Computed values

the gas-phase dissociative electron attachment e⁻ + OsI2 → OsI⁻ + I by ωB97M-V//ωB97X-D3(BJ) (remark: not checked against measurements; includes a large, rough spin-orbit shift) => thermochemical threshold at 0 K 1.12 eV
gaseous RhHCl2, name: dichlorohydridorhodium by ωB97M-V//ωB97X-D3(BJ) => Rh 4d weight in the excess-electron MO of the relaxed anion 77 %, Cl 3p weight in the excess-electron MO of the relaxed anion 13 %, Rh 5s weight in the excess-electron MO of the relaxed anion 8 %, root-mean-square (RMS) radius of the orbital occupied by the extra electron in the geometry-optimized anion 1.4 Å
bare (110)-oriented tungsten surface, O atom (bonded to C, and to 2 W of the surface) of intact adsorbed MeCHO, 0.88 nm⁻² coverage by r2SCAN+rVV10 => O-C bond distance 1.45 Å, shortest O(adsorbate)–W(surface) bond length 2.06 Å, max. O-W bond length (adsorbate-substrate) 2.21 Å, height along the surface normal, measured from the adsorbate-free slab's topmost heavy atom 1.6 Å
gas-phase dissociation WF6(NMe3)⁻ (in loosely held pieces) → WF5(NMe3)⁻ + F by ωB97M-V//ωB97X-D3(BJ) (remark: not checked against measurements) => reaction energy for dissociation at 0 K 4.79 eV
amorphous InGaZnO_x (In/Ga/Zn molar ratio 4/2/3), O atom (bonded to 2 In and 1 Zn at 1.93 to 2.13 Å), melt-quench model no. 4, without defects by LAK on r2SCAN geometries (remark: such values missed their lab check; a learned potential made the glass) => ¹⁷O quadrupolar coupling constant C_Q 4.24 MHz
Te-substituted 4H-SiC (P63mc, 2.08% of Si atoms replaced, dopant density 1.0×10²¹ cm⁻³), ordered array of neutral impurities on hexagonal (h) sites, 4 nearest-neighbor C, pure host's r2SCAN lattice, local symmetry 3m, spin-orbit coupling neglected by LAK on r2SCAN geometries (remark: not checked against measurements; another form is close in energy, and other methods may prefer it) => calculated mean energy of the Te p level in the gap (above the valence band edge) 2.02 eV, calculated bottom of the Te p level in the gap (above the valence band edge) 1.76 eV, calculated top of the Te p level in the gap (above the valence band edge) 2.09 eV, occupancy of the Te p level in the band gap 100 %, share on Te of the Te p level in the gap 33 %
NH3 on GaN(0001) with 0.75 F per top Ga atom, molecular adsorbate, areal density 0.95 nm⁻² by r2SCAN+rVV10 (remark: the slab has an unscreened polarization field; a bond of the surface opens) => closest bonding distance of adsorbate N to surface Ga 1.98 Å, length of the shortest N-H···F H-bond, measured from the adsorbate H atom to the acceptor 1.97 Å, largest change in N–H bond distance upon adsorption 0.013 Å
aqueous [Cu(C3H4N2)(H2O)3]⁺ ion, roughly seesaw, singlet, ligand bound by 1 ring N, protonated at ring N; ligand, in any protonation state: pyrazole by ωB97M-V/SMD//B3LYP-D4 with 12 explicit outer waters => total charge on the outer waters from IAO population analysis 0.30 e
zinc-blende AlP, B interstitial defect by HSE06 (remark: a lower state may be missing; this method missed its lab check) => upper limit of the stable charge-state range 3 e, lowest stable defect charge state -1 e
InGaZnO4 (amorphous), O atom (bonded to 3 In and 1 Ga; 3.51 Å from the defect) at interstitial H (charge +1; as a hydroxyl; nearest metals Ga at 2.5 Å, Zn at 2.6 Å, Zn at 2.7 Å, In at 2.7 Å and Zn at 3.1 Å) by LAK on r2SCAN geometries (remark: such values missed their lab check; a learned potential made the glass) => ¹⁷O quadrupolar coupling constant C_Q -2.65 MHz
M-phase (P21/c) Hf0.5Zr0.5O2 (-101) film with 8 layers of metal ions and vacuum on both sides, alternating Hf and Zr planes, 1 × (2 N substituted for 3 O) per 35 Å² cell on each surface by r2SCAN+rVV10 (remark: not checked against measurements) => mean cation–anion bond length in cation layer 1 (numbered from the surface, average of the two faces) 2.046 Å, mean cation–anion bond length in cation layer 2 (numbered from the surface, average of the two faces) 2.147 Å, mean cation–anion bond length in cation layer 3 (numbered from the surface, average of the two faces) 2.163 Å, mean cation–anion bond length in cation layer 4 (numbered from the surface, average of the two faces) 2.138 Å
nitrogen substituted on the oxygen site at the 180° domain wall on (010) in ferroelectric Pca2_1 Hf0.5Zr0.5O2, no sign change of the tetragonal order parameter at the wall, polar sheets in register, layer-by-layer cation order along c, charge -1 defect at (x, y, z) = (0.25, 0.25, 0.25) of the nonpolar parent cell, 4-fold O site, one every 53 Å² of wall, O remains in its metal tetrahedron during wall migration by r2SCAN+rVV10 (remark: not checked against measurements) => energy barrier for moving the defect-free domain wall over the same wall area 0.141 eV
monoclinic BaSb2 (P21/m), structure optimized with r2SCAN, axes chosen so that c > a > b by HSE06 + Boltzmann transport with a constant mean free path (remark: the same calculation in r2SCAN missed its lab check; without dispersion, so weakly bound layers or chains may lie too far apart; its Fermi surface is small, so slight doping could change this greatly; this method found a gap on its coarse mesh, which may be false) => nH(295 K) from the magnitude of the mean Hall coefficient 0.00603 ×10²² cm⁻³, Hall mobility per nm of mean free path at 295 K 7.98 cm2/V·s
an isolated pair of neutral S and Y atoms, lowest electronic state found, relative to the separate atoms by scalar-relativistic CCSD(T) (remark: not checked against measurements) => interaction energy at a separation of 1.1 Å 79.15 eV, interaction energy at a separation of 1.3 Å 33.84 eV, interaction energy at a separation of 1.4 Å 21.58 eV, interaction energy at a separation of 1.5 Å 13.06 eV, interaction energy at a separation of 1.6 Å 6.831 eV, interaction energy at a separation of 1.8 Å -0.604 eV
gaseous ZrMe(OMe), name: methoxo(methyl)zirconium by CCSD(T)//ωB97X-D3(BJ) (remark: not checked against measurements; a ground state's spin is unsure) => vertical IP 6.20 eV, adiabatic ionization energy 5.84 eV, vertical electron affinity 0.72 eV, adiabatic electron affinity 0.82 eV
gaseous Pt(O2CH)2⁺, doublet, cation of: bis(formato)platinum by ωB97X-D3(BJ) => distance from the platinum centre to a ligand oxygen atom 1.992 Å, minimum bond angle θ(O–Pt–O) 65 °, largest O–Pt–O bond angle 180 °
reaction IrF6* + Si* → IrF5* + SiF* on the Ir(211) surface by optB88-vdW//rev-vdW-DF2 (remark: this method puts whole depositions too far uphill) => ΔE_rxn (species adsorbed separately) -2.75 eV
gas-phase dissociative ionization e⁻ + Al(OiPr)2 → Al(OiPr) + OiPr⁺ (rearranged) + 2 e⁻ by ωB97M-V//ωB97X-D3(BJ) (remark: not checked against measurements; unsure, as CCSD(T) disagrees) => thermochemical threshold at 0 K 8.14 eV
tetragonal GeO2, F interstitial migration, path: the lowest for long-range travel along one line, charge +1 by HSE06 (remark: a rival form or path lies close; not checked against measurements) => pressure derivative of the migration barrier, dE_m/dP -1.8 Å3, slope of migration energy vs. tensile biaxial strain in the (001) plane 65 meV/%, lowest (signed) strain coefficient of the migration energy among orientations, under uniaxial tension along [100] 15 meV/%, maximum strain derivative of the migration barrier over orientations, uniaxial stress along [100] (tensile strain positive) 21 meV/%
amorphous Al2O3 with 7.2×10¹⁴ OH/cm², reaction O-H* + Ru(dmbd)(CO)3 → O-Ru(CO)3(dmbd·H)* (Ru(dmbd)(CO)3 = tricarbonyl(2,3-dimethylbutadiene)ruthenium), simulation cell cross-section 1.11 nm² by r2SCAN+rVV10 (remark: one patch of a glass that a learned potential made; the slab has a lower form) => length of the new H-C bond in the product 1.08 Å, length of the new Ru-O bond in the product 2.05 Å
c-Si, substitutional Nb dopant, net charge: -1, number of unpaired electrons: 2 by HSE06 (partly with r2SCAN force constants) + T-matrix (remark: not checked against measurements; leaves out scattering by the defect's spin or reorientation; from a small supercell, whose images affect the defect strongly) => phonon frequency at the scattering resonance 2.3 THz
amorphous HfO2 with 6.7 OH per nm², reaction O-H* + HfCp(NMe2)3 → O-Hf(C5H5)(NMe2)2* + HNMe2 (HfCp(NMe2)3 = (cyclopentadienyl)tris(dimethylamido)hafnium) at a full inhibitor layer of trimethoxy(propyl)silane (bound by Si(nPr)(OMe)3 + H* → SiC5H13O2* + CH4O; 2.5 per nm²), less one molecule per cell,, 1.19 nm² cell, gas at 10 Pa by transition-state theory on HSE06-D3(BJ)//r2SCAN+rVV10 (remark: not checked against measurements; one patch of a glass that a learned potential made; with estimated vibrations) => Arrhenius Ea of the reaction from the adsorbed state at 250 °C 1.61 eV, log10(k/s⁻¹) from the adsorbed state at 250 °C -5.5, common logarithm of the rate coefficient for the reverse process (per second) at 250 °C 9.3, decadic logarithm of the reaction probability per incident molecule at 250 °C -14.8
the reaction Co(acac)3(g) + 2 SiHCl3(g) + 3/2 H2(g) → CoSi(s) + SiCl4(g) + 6 C2H4(g) + 3 CO2(g) + 2 HCl(g), acac: acetylacetonate by RPBE//rev-vdW-DF2 (remark: this method missed its lab check, putting depositions too far uphill) => ΔE_rxn (electronic) 1.89 eV, reaction Gibbs energy at 200 °C with all gaseous species at partial pressures of 1 bar -4.03 eV, reaction Gibbs energy at 300 °C with all gaseous species at partial pressures of 1 bar -5.19 eV, reaction Gibbs energy at 400 °C with all gaseous species at partial pressures of 1 bar -6.33 eV
the gas-phase reaction Al(CH3)Cl2 → AlCl2 + CH3 by a collision-limit estimate on ωB97M(2)//PBE0-D3(BJ) with Lindemann falloff (remark: not checked against measurements) => log k upper limit (base 10, k in s⁻¹) at 300 °C and 100 Pa N2 -14.5
Cu2O(100) with 5.6 bridging OH per nm² (a model of copper's native oxide), tricarbonyl(trimethylenemethane)ruthenium adsorbed on a full inhibitor layer of acetic acid (bound by AcOH + OH* → C2H3O2* + H2O; 5.6 per nm²), less one molecule per cell,, 1.43 nm² cell by transition-state theory on rev-vdW-DF2//r2SCAN+rVV10 (remark: not checked against measurements; with estimated vibrations) => base-10 logarithm of the rate constant for desorption of the intact molecule in s⁻¹ at 150 °C 12.2
reaction Ru(dmbd)(CO)3(g) + 10 N2O(g) → Ru(s) + 4 CO2(g) + 5 CO(g) + 5 H2(g) + 10 N2(g), dmbd: 2,3-dimethylbutadiene by optB88-vdW//rev-vdW-DF2 (remark: this method missed its lab check, putting depositions too far uphill) => ΔE_rxn (electronic) -17.69 eV, reaction Gibbs energy at 200 °C with all gaseous species at partial pressures of 1 bar -28.04 eV, reaction Gibbs energy at 300 °C with all gaseous species at partial pressures of 1 bar -29.85 eV, reaction Gibbs energy at 400 °C with all gaseous species at partial pressures of 1 bar -31.68 eV
3C-SiC, La substitutional on C, q = +3, La relaxed off-site, no electron–phonon scattering by r2SCAN + T-matrix and Boltzmann transport (remark: this method missed its lab check on dopants that give free carriers; the defect's scattering is probably a little low; may not be converged in the phonon mesh; rough, as it's largely extrapolated to long waves) => lattice thermal conductivity (LTC) with 1 × 10^21 defects/cm^3 at room temperature 40.1 W/m·K
atomic Ni adsorbed on Ni/Si-terminated NiSi(111) precovered with 13.0 Si per nm², cell cross-section 1.16 nm^2 by optB88-vdW//rev-vdW-DF2 (remark: the same calculation in rev-vdW-DF2 missed its lab check on clean surfaces) => formation energy relative to Ni(s) -0.33 eV, ΔΔE_ads vs. clean surface (positive = weaker binding) 0.15 eV
cubic Nb (Im-3m), Sc on Nb's site at the coherent twin boundary on (112), laterally displaced from the ideal structure by RPBE on r2SCAN geometries (remark: not checked against measurements; the reference site may not be converged) => E_seg at the site nearest the fault plane, negative for binding -0.159 eV
N vacancy with added O near the Si3N4/Si(001) interface, in the silicon, 0.1 Å away from interface 1 by HISS (remark: one site in one model; shallow levels aren't counted) => charge state of lowest formation energy with EF at the silicon valence band edge 1 e, stable charge state at the Si CBM 0.00 e
dissociative electron attachment to gas-phase AlH(NH2) forming NH2⁻ and AlH by CCSD(T)//ωB97X-D3(BJ) (remark: not checked against measurements) => thermochemical threshold at 0 K 2.33 eV
gas-phase reaction Ni(Me-amd)2 → Ni(CH3NC(CH3)NCH2) + HMe-amd, HMe-amd: N,N'-dimethylacetamidine, Me-amd: N,N'-dimethylacetamidinate by transition-state theory on PBE0-D3(BJ) with Lindemann falloff (remark: the same calculation in ωB97M-V missed its lab check on main-group rates; the saddle lies below the separated products; a ground state's spin is unsure; a bond opens before this saddle, over an unknown barrier) => log k upper limit (base 10, k in s⁻¹) at 300 °C and 100 Pa N2 -6.6